diamond cubic Si [Fd-3m], interstitial Al, charge +2, spin 1/2, about Td symmetry, nucleus: Si with 4 Si at 2.35 to 2.36 Å, 9.73 Å from the atom with the most spin, mean of 12 alike by DFT-HSE06 (remark: the isotropic part lacks core polarization) -> ²⁹Si HFC Axx (principal value of smallest magnitude) -2.09 MHz, ²⁹Si hyperfine parameter A2 (principal values ordered by magnitude) -2.18 MHz, largest-magnitude principal value of the ²⁹Si hyperfine tensor -2.95 MHz
4H-CSi, B interstitial (B(i)), 4H polytype, charge 0, spin 1/2, about Cs symmetry, nucleus: Si with 3 C at 1.86 to 1.89 Å and 1 B at 1.90 Å, 2.57 Å from the atom with the most spin by DFT-HSE06 (remark: this charge is never the stable one; the isotropic part lacks core polarization) -> ²⁹Si HFC Axx (principal value of smallest magnitude) -138 MHz, ²⁹Si hyperfine parameter A2 (principal values ordered by magnitude) -139 MHz, largest-magnitude principal value of the ²⁹Si hyperfine tensor -176 MHz